HSE06 hybrid DFT gives Ga-site Ti in beta-Ga₂O₃ (C2/m) (most stable geometry for each charge state) (remark: the supercell may bias an open shell's anisotropy; not checked against measurements) a slope of the defect formation energy versus biaxial strain in the (001) plane (tensile positive) for charge state 0 of -64 meV/% and a formation energy change per unit tensile strain under [100] uniaxial stress, defect charge 0 of -5 meV/%.
r2SCAN meta-GGA predicts that an O self-interstitial next to an O self-interstitial in alpha-quartz SiO₂ (most stable geometry for each charge state) (remark: the supercell may bias an open shell's anisotropy; not checked against measurements) has a slope of defect formation energy vs. (001) biaxial tensile strain, charge state -1, Fermi level at VBM of -187 meV/%, a minimum ∂E_form/∂ε over orientations, uniaxial tension along [100] with lateral relaxation, charge state -1, Fermi level at Ev of -118 meV/% and a maximum strain derivative of the defect formation energy over orientations, uniaxial tension along [100], charge state -1, Fermi level at the VBM of -57 meV/%.